Relaxed structures from a DFT study of the gas-phase protolysis MoO2F2 + HN(CH3)2 → MoO2(N(CH3)2)F + HF

They can include metastable forms and fragments. Learned potentials proposed many of the starting structures.

The reactants' complex (2 C, 2 F, 7 H, 1 Mo, 1 N and 2 O atoms, singlet), relaxed in ωB97X-D3(BJ):
15
pbc="F F F"
Mo -0.801 1.169 1.164
F -1.786 2.54 1.946
F -2.275 0.832 0.015
O 0.607 1.932 0.676
O -0.464 0.135 2.434
C 0.024 -0.056 -1.593
H 0.301 -0.894 -2.254
H -0.928 0.375 -1.924
H 0.806 0.714 -1.636
N -0.105 -0.512 -0.194
H -0.863 -1.19 -0.152
C 1.136 -1.15 0.286
H 1.928 -0.39 0.32
H 1.442 -1.967 -0.388
H 0.978 -1.537 1.3
